First-principles data

Crystal  System  Functional  Remark  Result
amorphous In-Ga-Zn-O (In:Ga:Zn = 2:1:3)  O atom (bonded to 2 In and 2 Zn; 2.62 Å from the defect) at interstitial H (charge +1; as a hydroxyl; nearest metals In at 2.6 Å, Ga at 2.6 Å, In at 2.7 Å, In at 3.1 Å and In at 3.2 Å)  HSE06 on r2SCAN geometries  such values missed their lab check; a learned potential made the glass; includes a lasting rearrangement of the glass  quadrupole coupling C_Q of ¹⁷O 2.95 MHz
amorphous In-Ga-Zn oxide (In:Ga:Zn = 2:3:1)  O atom (neighbours Ga at 1.81 Å (which has 3 O), Zn at 1.95 Å (4 O), In at 2.14 Å (5 O); 1.96 Å from the defect) at an O vacancy holding one H (charge +1; as H on metal; the missing O was bonded to 1 In, 2 Ga and 1 Zn; nearest metals Ga at 1.8 Å, Zn at 2.2 Å, In at 2.4 Å, Ga at 3.1 Å and Zn at 3.5 Å)  HSE06 on r2SCAN geometries  such values missed their lab check; a learned potential made the glass; includes a lasting rearrangement of the glass  quadrupole coupling C_Q of ¹⁷O 5.30 MHz; field-gradient asymmetry η 0.21
amorphous Ga-Zn oxide (Ga:Zn = 2:1)  O atom (bonded to 2 Ga and 2 Zn at 1.86 to 2.24 Å), defect-free, quenched sample 3  LAK on r2SCAN geometries  such values missed their lab check; a learned potential made the glass  quadrupole coupling C_Q of ¹⁷O 3.23 MHz
amorphous indium gallium oxide with an atomic In:Ga ratio of 1:1  O atom (bonded to 2 In and 1 Ga; 3.75 Å from the defect) at an O vacancy (charge +2; the missing O was bonded to 3 In and 1 Ga; nearest metals In at 2.1 Å, Ga at 2.2 Å, In at 2.3 Å, In at 2.6 Å and Ga at 3.4 Å)  LAK on r2SCAN geometries  such values missed their lab check; a learned potential made the glass  quadrupole coupling C_Q of ¹⁷O 4.01 MHz
amorphous Ga-Zn oxide (Ga:Zn = 1:2)  O atom (bonded to 4 Zn at 1.94 to 1.99 Å), defect-free, quenched sample 7  LAK on r2SCAN geometries  such values missed their lab check; a learned potential made the glass  quadrupole coupling C_Q of ¹⁷O 1.09 MHz
amorphous gallium zinc oxide with an atomic Ga:Zn ratio of 1:1  O atom (bonded to 2 Ga and 1 Zn at 1.84 to 1.97 Å) (the lower in coupling of 2 such), pristine, quenched model 5  r2SCAN with semicore states  such values missed their lab check; a learned potential made the glass  quadrupole coupling C_Q of ¹⁷O 4.88 MHz
amorphous indium zinc oxide with an atomic In:Zn ratio of 1:2  O atom (bonded to 1 In and 2 Zn; 2.98 Å from the defect) at interstitial H (charge -1; as H on metal; nearest metals Zn at 1.8 Å, In at 1.9 Å, In at 2.3 Å, Zn at 2.8 Å and Zn at 3.2 Å)  LAK on r2SCAN geometries  such values missed their lab check; a learned potential made the glass; usually not the lowest form at this charge; includes a lasting rearrangement of the glass  quadrupole coupling C_Q of ¹⁷O 3.78 MHz
amorphous indium gallium oxide with an atomic In:Ga ratio of 1:2  O atom (bonded to 1 In and 2 Ga; 3.17 Å from the defect) at an O vacancy (charge 0; the missing O was bonded to 1 In and 2 Ga; nearest metals Ga at 1.6 Å, In at 1.7 Å, Ga at 1.9 Å, Ga at 3.0 Å and Ga at 3.4 Å)  LAK on r2SCAN geometries  such values missed their lab check; a learned potential made the glass  quadrupole coupling C_Q of ¹⁷O 5.82 MHz
amorphous In-Ga-Zn-O (In:Ga:Zn = 1:4:1)  O atom (bonded to 2 Ga and 1 Zn at 1.85 to 1.87 Å), pristine, quenched model 7  r2SCAN with semicore states  such values missed their lab check; a learned potential made the glass  quadrupole coupling C_Q of ¹⁷O 4.26 MHz
amorphous indium gallium oxide with an atomic In:Ga ratio of 3:1  O atom (bonded to 3 In and 1 Ga; 2.66 Å from the defect) at an O vacancy holding one H (charge +1; as H on metal; the missing O was bonded to 2 In and 2 Ga; nearest metals Ga at 1.9 Å, In at 2.3 Å, Ga at 2.4 Å, In at 2.5 Å and Ga at 3.4 Å)  LAK on r2SCAN geometries  such values missed their lab check; a learned potential made the glass; the structure isn't a minimum in HSE06; includes a lasting rearrangement of the glass  quadrupole coupling C_Q of ¹⁷O -3.88 MHz
amorphous indium gallium oxide with an atomic In:Ga ratio of 2:1  O atom (bonded to 2 In and 2 Ga at 1.93 to 2.20 Å), pristine, quenched model 5  LAK on r2SCAN geometries  such values missed their lab check; a learned potential made the glass  quadrupole coupling C_Q of ¹⁷O 1.38 MHz
amorphous In-Ga-Zn-O (In:Ga:Zn = 2:1:2)  O atom (bonded to 3 In and 1 Zn; 3.00 Å from the defect) at interstitial H (charge -1; as H on metal; nearest metals Ga at 1.6 Å, Ga at 1.9 Å, Zn at 3.1 Å, In at 3.1 Å and Ga at 3.4 Å)  HSE06 on r2SCAN geometries  such values missed their lab check; a learned potential made the glass; usually not the lowest form at this charge; includes a lasting rearrangement of the glass; the sign means little, as η is near 1  quadrupole coupling C_Q of ¹⁷O 2.66 MHz
amorphous In-Ga-Zn-O (In:Ga:Zn = 1:1:4)  O atom (bonded to 2 In and 2 Zn; 3.33 Å from the defect) at an O vacancy holding one H (charge +1; as H on metal; the missing O was bonded to 1 In and 2 Zn; nearest metals Zn at 1.7 Å, Zn at 1.7 Å, Zn at 2.8 Å, In at 3.0 Å and In at 3.3 Å)  r2SCAN meta-GGA  such values missed their lab check; a learned potential made the glass; includes a lasting rearrangement of the glass  quadrupole coupling C_Q of ¹⁷O -1.66 MHz; field-gradient asymmetry η 0.44
amorphous indium zinc oxide with an atomic In:Zn ratio of 5:1  O atom (bonded to 4 In; 3.35 Å from the defect) at interstitial H (charge -1; as a hydroxyl; nearest metals Zn at 2.5 Å, In at 2.6 Å, In at 2.9 Å, In at 2.9 Å and In at 3.0 Å)  LAK on r2SCAN geometries  such values missed their lab check; a learned potential made the glass; it may ionize in a larger cell; metals trap two of the electrons, and in HSE06 such forms are almost never as stable as charge +1  quadrupole coupling C_Q of ¹⁷O -1.71 MHz
amorphous indium zinc oxide with an atomic In:Zn ratio of 1:3  O atom (bonded to 4 Zn; 2.63 Å from the defect) at an O vacancy holding one H (charge -1; as H on metal; the missing O was bonded to 1 In and 3 Zn; nearest metals In at 1.7 Å, Zn at 1.9 Å, Zn at 2.0 Å, Zn at 2.2 Å and Zn at 3.1 Å)  r2SCAN meta-GGA  such values missed their lab check; a learned potential made the glass; it may ionize in a larger cell; metals trap two of the electrons, and in HSE06 such forms are almost never as stable as charge +1  quadrupole coupling C_Q of ¹⁷O -2.53 MHz; field-gradient asymmetry η 0.59
InGaZnO$_4$ in a low-density amorphous state at 5.24 g/cm³  O atom (bonded to 2 Ga and 1 Zn; to 2 Ga and 2 Zn without the defect; 3.95 Å from the defect) at interstitial H (charge +1; as a hydroxyl; nearest metals Zn at 2.5 Å, Zn at 2.6 Å, Ga at 3.3 Å, Zn at 3.4 Å and In at 3.4 Å)  HSE06 on r2SCAN geometries  such values missed their lab check; a learned potential made the glass; includes a lasting rearrangement of the glass  quadrupole coupling C_Q of ¹⁷O 4.55 MHz